Task: estimate the r2SCAN+rVV10 result for a loss peak (mostly the O-H stretch of weakly hydrogen-bonded OH bonded to Si; the lower in wavenumber of 2 such) in the infrared difference spectrum (after less before, reacting groups only, field normal to the surface, 20 cm-1 line width) of the step O-H* + HfCp(NMe2)3 → O-Hf(C5H5)(NMe2)2* + HNMe2 on α-cristobalite SiO2(101) with 4.9 single silanols per nm² (1.6 nm² cell) (remark: such values missed their lab check in r2SCAN+rVV10; the product may have lower forms).
Answer: harmonic frequency 3697 cm^-1

Task: estimate the ωB97X-D3(BJ) result for the reactant complex of the gas-phase insertion SiH(N(CH3)2)3 + SiCl2 → CH3N(CH3)Si(N(CH3)2)(SiHCl2)N(CH3)CH3 (total electron spin 0).
Answer: r(Si–H) of the scissile bond 1.47 Å, Mayer bond order for the silicon–hydrogen bond that undergoes cleavage in the reaction 1.01, silicon–silicon distance for the bond formed by the reaction 3.10 Å, Si–Si Mayer bond order (bond formed in the reaction) 0.00, r(Si–H) for the bond made in the reaction 3.67 Å and Mayer bond order of the Si–H bond formed in the reaction 0.00

Task: estimate the CCSD(T)//ωB97X-D3(BJ) result for the gas-phase proton-transfer reaction Ga(C₂H₅)(NH₂)₂ + NH₃ → Ga(NH₂)₃ + C₂H₆ (remark: the same calculation in ωB97M-V missed its lab check on activation energies; its basis overbinds saddles with such heavy atoms, so the barrier is probably too low).
Answer: activation enthalpy ΔH‡ at 298 K for the singlet pathway from isolated reactants 107.7 kJ/mol

Task: estimate the ωB97X-D3(BJ) result for the reactant complex of the gas-phase ligand exchange WH3Cl3 + BH3 → WH4Cl2 + BH2Cl (singlet).
Answer: Mayer bond order of the additional H–B bond between the two reactants 0.54 and net Hirshfeld charge on the first reactant moiety -0.04 e